DFT results

Q: What does harmonic transition-state theory on r2SCAN+rVV10//rev-vdW-DF2 give for dissociation of OH* into H* and O* on the Al-terminated ZrAl3(110) surface of the D0₂₃ phase (remark: the same calculation in rev-vdW-DF2 missed its lab check on barriers)?
A: The log10(k_1/s⁻¹), forward step, T = 200 °C is 3.2, the log10(k_1/s⁻¹), forward step, T = 300 °C is 4.9, the log10(k_1/s⁻¹), forward step, T = 400 °C is 6.1 and the log10(k_rev/s⁻¹) at 300 °C, per site at unit coverages is 0.2.

Q: What does harmonic transition-state theory on optB88-vdW//rev-vdW-DF2 give for the reaction NiCl2* → NiCl* + Cl* on Ni/Si-terminated NiSi(010) (axes b < a < c) (remark: the same calculation in rev-vdW-DF2 missed its lab check on barriers; the saddle has no imaginary mode on a rigid slab; it probably has a faster way to split)?
A: The log10(k_1/s⁻¹), forward step, T = 200 °C is 12.4, the log10(k_1/s⁻¹), forward step, T = 300 °C is 12.4, the log10(k_1/s⁻¹), forward step, T = 400 °C is 12.4, the log10(k_rev/s⁻¹) at 300 °C, per site at unit coverages is 7.4 and the log10 of the reactive sticking coefficient at 300 °C is 0.0.

Q: What does harmonic transition-state theory on rev-vdW-DF2 give for the reaction CoCp(CO)2* → CoCp(CO)* + CO* on Si-terminated CoSi2(111) precovered with 3.4 (Cp) per nm² (slab cell with a surface area of 1.49 nm²) (remark: this method missed its lab check on clean surfaces' barriers; the barrier may be far too high, as the path may not begin at the reactant's lowest pose; the layer rearranges into a higher form than its reference, and a lower one may exist; the search may have missed a lower arrangement of the layer; may be too fast, as any rise to the separated fragments isn't counted)?
A: The log10(k_1/s⁻¹), forward step, T = 200 °C is -3.0, the log10(k_1/s⁻¹), forward step, T = 300 °C is -0.6, the log10(k_1/s⁻¹), forward step, T = 400 °C is 1.0 and the common logarithm of the reaction probability per surface collision from the gas phase at 300 °C, layer blocking not included is -12.6.

Q: What does harmonic transition-state theory on optB88-vdW//rev-vdW-DF2 give for the reaction NbCl5* → NbCl4* + Cl* on Si-terminated NbSi2(10-12) precovered with 3.3 N(CH3)2 per nm² (slab cell with a surface area of 1.53 nm²) (remark: the same calculation in rev-vdW-DF2 missed its lab check on clean surfaces' barriers; the layer rearranges into a higher form than its reference, and a lower one may exist; the saddle has no imaginary mode on a rigid slab; the surface itself rearranges; the search may have missed a lower arrangement of the layer; may be too fast, as any rise to the separated fragments isn't counted)?
A: The log10(k_1/s⁻¹), forward step, T = 200 °C is 11.2, the log10(k_1/s⁻¹), forward step, T = 300 °C is 11.5 and the log10(k_1/s⁻¹), forward step, T = 400 °C is 11.7.

Task: estimate the harmonic transition-state theory on RPBE//rev-vdW-DF2 result for the reaction Ni(EtCp)2* → Ni(EtCp)* + (EtCp)* on Al/Ni-terminated NiAl(110) precovered with 1.8 CH3CH(CH2)CH3 per nm² (slab cell with a surface area of 1.64 nm²) (remark: DFT didn't follow the whole path; may be too fast, as any rise to the separated fragments isn't counted; the reactant is unbound in this method, so this means little).
Answer: log10(k_1/s⁻¹), forward step, T = 200 °C -1.1, log10(k_1/s⁻¹), forward step, T = 300 °C 1.4 and log10(k_1/s⁻¹), forward step, T = 400 °C 3.1

Task: estimate the harmonic transition-state theory on rev-vdW-DF2 result for the surface reaction PtF6(ads) + Si(ads) → PtF5(ads) + SiF(ads) on Pt(111) (remark: this method missed its lab check on barriers; the saddle is only one stage's, and another may be higher; a lower minimum lies just before the saddle; DFT didn't follow the whole path).
Answer: log10 k_fwd (s⁻¹ per site, unit coverages) at 200 °C 13.0, log10 k_fwd (s⁻¹ per site, unit coverages) at 300 °C 13.1 and log10 k_fwd (s⁻¹ per site, unit coverages) at 400 °C 13.1

Q: What does harmonic transition-state theory on optB88-vdW//rev-vdW-DF2 give for the reaction CH3CHCH2* → CH2CHCH2* + H* on Al/Cu-terminated θ-CuAl2(101) (remark: the same calculation in rev-vdW-DF2 missed its lab check on barriers)?
A: The log10(k_1/s⁻¹), forward step, T = 200 °C is 6.8, the log10(k_1/s⁻¹), forward step, T = 300 °C is 8.0, the log10(k_1/s⁻¹), forward step, T = 400 °C is 8.8 and the log10 of the reactive sticking coefficient at 300 °C is -5.4.

Task: estimate the harmonic transition-state theory on r2SCAN+rVV10//rev-vdW-DF2 result for the reaction Al(Cp)* → Al* + (Cp)* on Al/Ru-terminated RuAl(110) (remark: the same calculation in rev-vdW-DF2 missed its lab check on barriers; an adsorbate's ring lies on the surface, and has nearly left its metal; the slab's lower magnetic state isn't used).
Answer: log10(k_1/s⁻¹), forward step, T = 200 °C 10.4, log10(k_1/s⁻¹), forward step, T = 300 °C 11.0 and log10(k_1/s⁻¹), forward step, T = 400 °C 11.5

Q: What does harmonic transition-state theory on r2SCAN+rVV10//rev-vdW-DF2 give for H transfer from adsorbed CH3CH2I to the surface, leaving adsorbed CH3CHI, on Rh(111) already bearing 1.9 MeCp ligands per square nanometer (slab cell with a surface area of 1.57 nm²) (remark: the same calculation in rev-vdW-DF2 missed its lab check on clean surfaces' barriers; only an estimate, as no saddle converged; the slab's lower magnetic state isn't used; further bonds break past the saddle)?
A: The log10(k_1/s⁻¹), forward step, T = 200 °C is 8.4, the log10(k_1/s⁻¹), forward step, T = 300 °C is 9.0 and the log10(k_1/s⁻¹), forward step, T = 400 °C is 9.5.

Task: estimate the harmonic transition-state theory on optB88-vdW//rev-vdW-DF2 result for the reaction Al(CH3)2Cl* → Al(CH3)Cl* + CH3* on Al-terminated γ-TiAl(110) precovered with 4.4 N(CH3)2 per nm² (slab cell with a surface area of 1.37 nm²) (remark: the same calculation in rev-vdW-DF2 missed its lab check on clean surfaces' barriers; may be too fast, as any rise to the separated fragments isn't counted).
Answer: log10(k_1/s⁻¹), forward step, T = 200 °C -3.7, log10(k_1/s⁻¹), forward step, T = 300 °C -1.4, log10(k_1/s⁻¹), forward step, T = 400 °C 0.2 and common logarithm of the reaction probability per surface collision from the gas phase at 300 °C, layer blocking not included -12.9

Task: estimate the harmonic transition-state theory on RPBE//rev-vdW-DF2 result for H2O* → OH* + H* on EtCp-precovered Ir(211) (1.6 EtCp/nm²) (slab cell with a surface area of 1.82 nm²).
Answer: log10(k_1/s⁻¹), forward step, T = 200 °C 9.2, log10(k_1/s⁻¹), forward step, T = 300 °C 9.8, log10(k_1/s⁻¹), forward step, T = 400 °C 10.2 and log10(k_rev/s⁻¹) at 300 °C, per site at unit coverages 3.7

Task: estimate the harmonic transition-state theory on RPBE//rev-vdW-DF2 result for AlHCl2* → AlHCl* + Cl* on η2-CuAl(001) (Al/Cu-terminated, axis convention b < c < a).
Answer: log10(k_1/s⁻¹), forward step, T = 200 °C 10.3, log10(k_1/s⁻¹), forward step, T = 300 °C 10.8, log10(k_1/s⁻¹), forward step, T = 400 °C 11.1, log10(k_rev/s⁻¹) at 300 °C, per site at unit coverages 8.6 and log10 of the reactive sticking coefficient at 300 °C 0.0

Task: estimate the harmonic transition-state theory on optB88-vdW//rev-vdW-DF2 result for HCl* → Cl* + H* on Cl-precovered Mo(110) (8.0 Cl atoms/nm²) (slab cell with a surface area of 1.12 nm²) (remark: the same calculation in rev-vdW-DF2 missed its lab check on clean surfaces' barriers; an adsorbed state may be short-lived; the layer rearranges into a higher form than its reference, and a lower one may exist; the saddle is mainly another motion than the bond's breaking).
Answer: log10(k_1/s⁻¹), forward step, T = 200 °C 7.5, log10(k_1/s⁻¹), forward step, T = 300 °C 8.2 and log10(k_1/s⁻¹), forward step, T = 400 °C 8.7

Task: estimate the harmonic transition-state theory on optB88-vdW//rev-vdW-DF2 result for the reaction Ru(cymene)(tmm)* → Ru(cymene)* + tmm* on Ru(0001) precovered with 1.9 tmm per nm² (1.59 nm² cell, cymene: p-cymene, tmm: trimethylenemethane) (remark: the same calculation in rev-vdW-DF2 missed its lab check on clean surfaces' barriers; only an estimate, as no saddle converged; may be too fast, as any rise to the separated fragments isn't counted).
Answer: log10(k_1/s⁻¹), forward step, T = 200 °C -5.6, log10(k_1/s⁻¹), forward step, T = 300 °C -2.3, log10(k_1/s⁻¹), forward step, T = 400 °C 0.1 and common logarithm of the reaction probability per surface collision from the gas phase at 300 °C, layer blocking not included -9.4

Task: estimate the harmonic transition-state theory on rev-vdW-DF2 result for the reaction SiClI3* → SiI3* + Cl* on Si-terminated hexagonal MoSi2(10-11) (remark: this method missed its lab check on barriers; the surface itself rearranges).
Answer: log10(k_1/s⁻¹), forward step, T = 200 °C 4.2, log10(k_1/s⁻¹), forward step, T = 300 °C 5.8, log10(k_1/s⁻¹), forward step, T = 400 °C 6.9 and log10 of the reactive sticking coefficient at 300 °C -5.8

Q: What does harmonic transition-state theory on r2SCAN+rVV10//rev-vdW-DF2 give for the decomposition of surface-bound Ni(PF3)2 to surface-bound Ni(PF3) and PF3 on aluminum-terminated Ni2Al3(10-11) (remark: the same calculation in rev-vdW-DF2 missed its lab check on barriers)?
A: The log10(k_1/s⁻¹), forward step, T = 200 °C is -0.7, the log10(k_1/s⁻¹), forward step, T = 300 °C is 1.7 and the log10(k_1/s⁻¹), forward step, T = 400 °C is 3.4.